{"compound": "elementary step N2H4* → NH2NH* + H* on Cl-covered Ir(111) with 7.8 preadsorbed Cl atoms per nm²", "system": "supercell area of 1.03 nm²", "method": "optB88-vdW//rev-vdW-DF2", "remark": "the same calculation in rev-vdW-DF2 missed its lab check on clean surfaces' barriers; the layer rearranges into a higher form than its reference, and a lower one may exist; the barrier may be too high, as the path starts above the reactants' lowest state; the search may have missed a lower arrangement of the layer", "barrier height from the adsorbed reactant to the transition state [eV]": 1.69}
{"compound": "loss of one O atom from adsorbed RuOF₄ to the Ru(0001) surface, leaving RuF₄* and O*, at an oxygen precoverage of 9.8 atoms per nm²", "system": "A = 1.02 nm²", "method": "r²SCAN+rVV10//rev-vdW-DF2", "remark": "the same calculation in rev-vdW-DF2 missed its lab check on clean surfaces' barriers; the layer rearranges into a higher form than its reference, and a lower one may exist", "barrier height from the adsorbed reactant to the transition state [eV]": 0.34}
{"compound": "reaction Mo(CH2CHCH2)Cp(CO)2* → Mo(cyclo[CCHCHCHCH])(CH2CHCH2)(CO)2* + H* on Mo(110) precovered with 4.6 O per nm²", "system": "A = 1.75 nm²", "method": "RPBE//rev-vdW-DF2", "remark": "the barrier may be too high, as the path starts above the reactants' lowest state", "barrier height from the adsorbed reactant to the transition state [eV]": 1.97, "change in transition-state energy from the clean surface, with both energies relative to the gas [eV]": 1.27}
{"compound": "ligand dissociation step on Rh(100) (SiHOC(CF₃)(CHC(CF₃)(O))* → hfac* + SiH*)", "system": "hfac: hexafluoroacetylacetonate", "method": "r²SCAN+rVV10//rev-vdW-DF2", "remark": "the same calculation in rev-vdW-DF2 missed its lab check", "barrier height from the adsorbed reactant to the transition state [eV]": 0.42}
{"compound": "the reaction Al(C2H5)(EtCp)* → Al(EtCp)* + C2H5* on Al/Ru-terminated RuAl(110)", "method": "RPBE//rev-vdW-DF2", "remark": "an adsorbate's ring lies on the surface, and has nearly left its metal", "barrier height from the adsorbed reactant to the transition state [eV]": 0.83}